ScAlGaN<sub>3</sub> (C2/c), (010) face, 13.9 Å slab / r²SCAN / EA: 2.63 eV
ZnSnN<sub>2</sub> (R3m), (11-20) face, 6.8 Å slab / PBE+D3(BJ) / EA: 4.95 eV
epsilon-GaTe, sheet, 3-layer slab / vdW-DF2 / EA: 4.21 eV
HfSSe (P3m1), sheet, 4-layer slab / PBE+D3(BJ) / EA: 5.10 eV
TaReS4 (Pm), sheet, 2 layers / HSEsol (remark: doubtful) / EA: 4.41 eV
AlIn<sub>4</sub>GaSe<sub>6</sub>, sheet / GGA-PBE (remark: doubtful) / EA: 4.22 eV
GaAl<sub>3</sub>N<sub>4</sub> (Cm), (010) face, 7.8 Å slab / HSE06@PBE / EA: 2.85 eV
zinc blende GaN (F-43m), (110) face, 7.9 Å slab / HSE06@PBE / EA: 3.88 eV; vs experiment: GaN (P63mc): electron affinity 4.1 eV
epsilon-MoO<sub>3</sub>, sheet, layer count 1 / GGA-PBE / EA: 6.81 eV; vs experiment: MoO3 (Pnma): electron affinity 6.4 eV
BiSbS<sub>3</sub>, sheet / HSE / EA: 5.05 eV
InGaPSb (R3m), (11-20) face, 8.6 Å slab / GGA-PBE / EA: 3.95 eV
NaGdSSe (R3m), (11-20) surface, 8.1 Å film / GGA-PBEsol / EA: 3.50 eV
CdTeMoO<sub>6</sub> (P-42<sub>1</sub>m), sheet, 2-layer slab / r2SCAN+D3(BJ) / EA: 4.81 eV
Al<sub>2</sub>PBr, sheet / PBEsol+SOC / EA: 4.36 eV
Na<sub>2</sub>S, (111) film, ≈11 Å thick, Na → K substitution at the outermost Na sites / PBE+D3(BJ) / EA: 0.92 eV
Ge<sub>2</sub>Sc<sub>2</sub>Se<sub>5</sub> (P-3m1), sheet, layer count 1 / rev-vdW-DF2 / EA: 5.08 eV
Bi<sub>4</sub>Sb<sub>2</sub>Te<sub>9</sub>, Bi<sub>Sb</sub>[0] center in a sheet, periodic cell with 30 atoms / PBEsol+D3(BJ) / EA: 4.52 eV
AlCl3 (C2/m, no. 12), 2D sheet, 2-layer slab / r2SCAN+rVV10 / EA: 2.17 eV
layered alpha-LiAlO<sub>2</sub>, (11-20) face, 8.4 Å slab / GGA-PBEsol / EA: 2.30 eV
Al<sub>4</sub>P<sub>3</sub>As (R3m), (11-20) face, 5.9 Å slab / PBE+D3(BJ) / EA: 5.11 eV
alpha-cristobalite SiO<sub>2</sub>, (001) face, 7.1 Å slab / r2SCAN+D4 / EA: 4.34 eV; vs experiment: SiO2 (phase not stated): electron affinity 0.9 eV
Ge<sub>4</sub>S<sub>3</sub>Se<sub>5</sub> (C2), (100) face, 10.2 Å slab / GGA-PBE / EA: 4.34 eV
W2Se3S (Cm), sheet, 1 layer / optB88-vdW (remark: doubtful) / EA: 3.56 eV
KTiS<sub>2</sub> (R-3m), (11-20) face, 3.7 Å slab / GGA-PBE / EA: 3.03 eV
Sc<sub>2</sub>SeTe<sub>2</sub> (P-6m2), (11-20) face, 4.4 Å slab / GGA-PBE / EA: 4.59 eV
HfZrO<sub>4</sub> (P2<sub>1</sub>/m), (010) face, 3.6 Å slab / HSE06@PBE / EA: 1.81 eV
InSc2BN4 (Cm), (010) surface, 8.6 Å film / GGA-PBEsol (remark: doubtful: the cells may differ in a second way, such as a distortion that only some of them made, so their differences needn't come from the stated change) / EA: 2.64 eV
Li<sub>2</sub>Te, (111) film, ≈11 Å thick, Li → In substitution at the outermost Li sites / DFT-LDA / EA: 2.99 eV
ε-Lu<sub>2</sub>S<sub>3</sub>, (0001) face, 12.0 Å slab / DFT-LDA / EA: 5.11 eV
SnBiSbSe<sub>4</sub> (R3m), sheet, 2-layer slab / rev-vdW-DF2 (remark: doubtful) / EA: 5.26 eV
vacancy-ordered double perovskite Cs<sub>2</sub>TeCl<sub>6</sub>, (111) face, 18.7 Å slab / GGA-PBE / EA: 3.36 eV
CuPt-ordered In<sub>2</sub>AsSb, (11-20) face, 6.7 Å slab / GGA-PBEsol / EA: 4.54 eV